Calculated properties

non-crystalline InGaZnO4, Ga atom (bonded to 4 O; 3.98 Å from the defect) at an O vacancy (charge 0; the missing O was bonded to 1 In, 1 Ga and 2 Zn; nearest metals In at 1.7 Å, Ga at 1.7 Å, Zn at 2.4 Å, Zn at 2.8 Å and In at 3.6 Å) by HSE06 on r²SCAN geometries (remark: such values missed their lab check; a learned potential made the glass) => gallium-71 quadrupolar coupling C_Q 15.6 MHz